DFT results

perturbation theory (r²SCAN) run on Ag₃TaTe₄ [P4̄3m], temperature: 900, bands: hse06, carriers: electrons, doping: 19 finished: electronic contribution to the dielectric constant as entered in AMSET = 6.7
perturbation theory (r²SCAN) run on SrCaPbSe₃ [I4mm], temperature: 600, bands: hse06, carriers: electrons, doping: 19 finished: electronic contribution to the dielectric constant as entered in AMSET = 7.9